{"compound": "amorphous mixed oxide of indium, gallium and zinc in the atomic proportions 1:3:2", "system": "O atom (bonded to 2 Ga and 1 Zn; to 1 In, 2 Ga and 1 Zn without the defect; 2.36 Å from the defect) at an O vacancy holding two H (charge 0; as two H on metals; the missing O was bonded to 2 In, 1 Ga and 1 Zn; nearest metals In at 1.6 Å, Ga at 1.8 Å, Zn at 2.7 Å, In at 3.3 Å and Ga at 3.8 Å)", "method": "DFT (r2SCAN)", "remark": "not checked against measurements; a learned potential made the glass; the structure isn't a minimum in HSE06; includes a lasting rearrangement of the glass; with the core hole its sign may differ", "initial-state oxygen 1s core-electron binding energy minus its mean value in the film without defects [eV]": 0.26, "O 1s binding energy shift without final-state effects, relative to the same atom in the absence of the defect [eV]": -0.37}
{"compound": "the gas-phase dissociative electron attachment e⁻ + TaCl5(thf) → TaCl4(thf)⁻ + Cl", "system": "thf: tetrahydrofuran", "method": "r²SCAN-D4//ωB97X-D3(BJ)", "remark": "not checked against measurements", "thermochemical threshold at 0 K [eV]": 2.61}
{"compound": "Si₂N dangling-bond center near the Si(001)–Si3N4 interface after H addition", "system": "distance from interface 1 into the amorphous Si3N4: 4.4 Å", "method": "DFT (r2SCAN)", "remark": "one site in one model; a lower structure may be missing; not checked against measurements", "binding energy (positive if bound) relative to interstitial H 4.3 Å into the amorphous Si3N4 (Fermi level at the VBM of Si) [eV]": 1.61, "binding energy (positive if bound) relative to interstitial H 4.3 Å into the amorphous Si3N4 (Fermi level at mid-gap of Si) [eV]": 1.61, "binding energy (positive if bound) relative to interstitial H 4.3 Å into the amorphous Si3N4 (Fermi level at the CBM of Si) [eV]": 1.61}
{"compound": "bare Si(100), with buckled dimers (p(2×2))", "system": "C atom (in C2H5; bonded to 2 H and C, and to Si of the surface) of reacted AlEt3 (split into C4H10Al (on Si) and C2H5 (on Si)), coverage 0.85 per nm²", "method": "HSE06 ΔSCF on r²SCAN+rVV10 geometries", "remark": "not checked against measurements; other products may be lower", "ΔBE(C 1s) vs. C bonded to 2 H, C and Al in AlEt3(g) [eV]": -0.43}
{"compound": "Ta", "space_group": "Im-3m, No. 229", "system": "pure shear stress on the (112) plane in the [11-1] direction", "method": "RPBE", "remark": "not checked against measurements; the structure may change to another form before the highest stress; the functionals may not fail in the same way", "shear strain (engineering) at peak stress [%]": 42}
{"compound": "gaseous BCl3(OH2)⁺", "system": "doublet, cation of: aquatrichloroboron", "method": "ωB97X-D3(BJ)", "B partial atomic charge (Hirshfeld) [e]": 0.16, "lowest Cl Hirshfeld atomic charge [e]": -0.01, "max. Hirshfeld charge on one Cl atom [e]": 0.19, "Hirshfeld charge on the aqua ligand [e]": 0.49, "Hirshfeld atomic spin population of boron": 0.02, "minimum Hirshfeld spin population on any Cl atom": 0.00}
{"compound": "gas-phase reaction BiI3 + H2O → BiI2(OH) + HI", "method": "transition-state theory on CCSD(T)//ωB97M-V", "remark": "not checked against measurements; the saddle lies below the separated products; the barrier from the reactants' complex may be much higher", "log10 of the rate per molecule in s⁻¹ at a co-reactant partial pressure of 100 Pa and 200 °C": -6.1, "log10 of the rate per molecule in s⁻¹ at a co-reactant partial pressure of 100 Pa and 300 °C": -4.5, "log10 of the rate per molecule in s⁻¹ at a co-reactant partial pressure of 100 Pa and 400 °C": -3.4}
{"compound": "tetragonal (P42/nmc) ZrO2 co-doped with 12.5 at.% La and 12.5 at.% Ta (cation basis)", "system": "zero stress, one Zr24La4Ta4O64 special quasirandom structure (SQS)", "method": "DFT-PBEsol", "remark": "not checked against measurements; the tetragonal cell is distorted, and is tetragonal only on average", "average high-frequency dielectric constant ε∞": 5.53}
{"compound": "amorphous form of In2O3", "system": "O atom (bonded to 4 In at 2.10 to 2.29 Å), melt-quench model no. 2, without defects", "method": "r²SCAN with semicore states", "remark": "such values missed their lab check; a learned potential made the glass; the sign means little, as η is near 1", "¹⁷O quadrupolar coupling constant C_Q [MHz]": 2.06}
{"compound": "bare TiN(100)", "system": "C atom (bonded to H, C and S, and to Ti of the surface; one of 2 alike) of intact adsorbed thiophene, coverage 0.86 per nm²", "method": "r²SCAN ΔSCF on r²SCAN+rVV10 geometries", "remark": "not checked against measurements", "core-level C 1s binding-energy shift (relative to C bonded to H, C and S in gaseous thiophene, after adding the adsorbate-free surface's work function) [eV]": -3.76, "initial-state part of the C 1s shift (relative to C bonded to H, C and S in gaseous thiophene, after adding the adsorbate-free surface's work function) [eV]": -1.25, "final-state (screening) part of the C 1s shift (relative to C bonded to H, C and S in gaseous thiophene, after adding the adsorbate-free surface's work function) [eV]": -2.51}
{"compound": "gas-phase reaction NHBr2 → NBr2 + H", "method": "CCSD(T)//PBE0-D3(BJ)", "remark": "not checked against measurements", "bond dissociation enthalpy (BDE) at 298 K [kJ mol⁻¹]": 347.2}
{"compound": "the gas-phase reaction BiCl2(hmds) → BiCl2 + hmds", "system": "hmds: bis(trimethylsilyl)amido", "method": "a collision-limit estimate on CCSD(T)//PBE0-D3(BJ)", "remark": "not checked against measurements", "common logarithm of an upper bound on the high-pressure-limit rate constant in s⁻¹ at 200 °C": -9.2, "common logarithm of an upper bound on the high-pressure-limit rate constant in s⁻¹ at 300 °C": -4.0, "common logarithm of an upper bound on the high-pressure-limit rate constant in s⁻¹ at 400 °C": -0.3}
{"compound": "α-cristobalite SiO2(101) with a single-silanol density of 4.9 nm⁻²", "system": "band of the antisymmetric Hf-Cl stretch of Cl bonded to Hf (one mode per cell) at the reacting site before the step O-HfCl3* + H2S → O-HfCl2(SH)* + HCl (earlier: HfCl4 binds at O-H and loses Cl as HCl), slab model with a cell area of 1.6 nm²", "method": "DFT-PBEsol", "remark": "not checked against measurements; less sure, as it couples to atoms that were held; rough, from few k-points", "total in-plane IR intensity per cell (both components added) [km/mol]": 140}
{"compound": "4H-SiC", "system": "Nb on the C site (NbC), Wyckoff 2a site with 4 Si neighbours, mean distance 1.89 Å, chemical potentials set to the elemental phases", "method": "rev-vdW-DF2 with HSE06 band edges", "remark": "not converged with the cell's size; not checked against measurements", "defect formation energy at mid-gap [eV]": 7.97, "thermodynamically stable charge state at EF = E_VBM + Eg/2 [e]": 1}
{"compound": "Ta(CH3OH)(CH3O)(NH2) adsorbed on N-terminated ε-TaN(10-11)", "method": "optB88-vdW//rev-vdW-DF2", "remark": "the same calculation in rev-vdW-DF2 missed its lab check", "reaction energy of formation from solid tantalum and the gases CH4, H2O, NH3 and H2 [eV]": -2.09}
{"compound": "the reaction BH2F* → BHF* + H* on Rh(211)", "method": "harmonic transition-state theory on RPBE//rev-vdW-DF2", "remark": "further bonds break past the saddle", "log10 k_fwd (s⁻¹) at 200 °C": 8.8, "log10 k_fwd (s⁻¹) at 300 °C": 9.7, "log10 k_fwd (s⁻¹) at 400 °C": 10.4, "log10 γ at 300 °C, γ = reaction probability per gas-surface collision": 0.0}
{"compound": "single interstitial Al atom in a-Y2Si2O7", "system": "charge state q = +1, arithmetic mean over cells", "method": "DFT (r2SCAN)", "remark": "a learned potential made the glass; charge or spin leaves the guest in some cells; an electronic state is unsure", "Bader atomic charge of Al at the TS of the hop [e]": 2.57, "total magnetic moment at the transition state of migration [μ_B]": 0, "d_min(Al–X), X = any atom, migration saddle point [Å]": 1.73, "saddle-point strain energy of the amorphous network during migration [eV]": 9.80}
{"compound": "polar orthorhombic (Pca2_1) Hf0.5Zr0.5O2, La on 12.5% of cation sites, Ce on 6.25% of cation sites, compensating O vacancies on 3.12% of O sites", "system": "zero stress, one Hf13Zr13La4Ce2O62 special quasirandom structure (SQS)", "method": "r²SCAN+rVV10", "remark": "the polar phase is strongly distorted", "effective number of nearest neighbors of Ce": 7.4, "mean bond distance of Ce to its bonded neighbours [Å]": 2.324, "effective number of nearest neighbors of O": 3.3, "mean bond distance of O to its bonded neighbours [Å]": 2.162}
{"compound": "CH2CHCH2O/Co(0001)", "method": "rev-vdW-DF2", "net QTAIM charge on the adsorbate [e]": -0.89, "ΔΦ_ads at an area of 0.85 nm² per adsorbate [eV]": -0.87, "maximum harmonic vibrational wavenumber of the adsorbate [cm-1]": 3024}
{"compound": "amorphous mixed oxide of indium, gallium and zinc in the atomic proportions 2:1:2", "system": "O atom (bonded to 2 In and 1 Ga; 3.12 Å from the defect) at an O vacancy (charge 0; the missing O was bonded to 3 In and 1 Ga; nearest metals Ga at 1.6 Å, In at 1.9 Å, In at 2.4 Å, In at 2.4 Å and Ga at 3.5 Å)", "method": "DFT (r2SCAN)", "remark": "such values missed their lab check; a learned potential made the glass", "¹⁷O quadrupolar coupling constant C_Q [MHz]": 5.85, "quadrupole asymmetry parameter η": 0.14}
{"compound": "wurtzite AlN with B on 16.7% of the cation sites", "system": "(0001) film at +3% biaxial strain, one quasi-random Al40B8N48 cell, uniform polarization reversal through the layered hexagonal structure", "method": "HSE06 on r²SCAN+rVV10 geometries", "remark": "not checked against measurements", "ferroelectric switching barrier [meV per formula unit]": 258.0}
{"compound": "clean m-HfO2(-111)", "system": "etch step NF3(g) → F (on 1 Hf) + NF2 (on 1 Hf) (NF3 breaking its N-F bond), in-plane supercell area: 1.31 nm2", "method": "r²SCAN+rVV10", "ZPVE correction to the activation barrier from the adsorbed state [eV]": -0.06, "ZPVE correction to the saddle-point energy relative to isolated reactants [eV]": -0.02, "ΔZPE of adsorption before reaction [eV]": 0.04, "zero-point energy correction to the reaction energy, from separated reactants to product [eV]": 0.00}
{"compound": "the gas-phase oxidative addition Mo(CH2CHCH2)Cp(CO) + SiH2Cl2 → MoH(CH2CHCH2)(SiHCl2)Cp(CO)", "method": "ωB97M-V//ωB97X-D3(BJ)", "remark": "this method missed its lab check on activation energies", "enthalpy of the singlet transition state for step 2 of 2 relative to the separated reactants at 298 K [kJ mol⁻¹]": 9.1}
{"compound": "SiMe2(NMe2)2 adsorbed on a free monolayer of MoS2", "system": "undissociated, 0.72 molecules/nm²", "method": "rev-vdW-DF2//r²SCAN+rVV10", "remark": "not checked against measurements", "adsorbate binding energy Eb (more negative = stronger binding) [eV]": -0.52}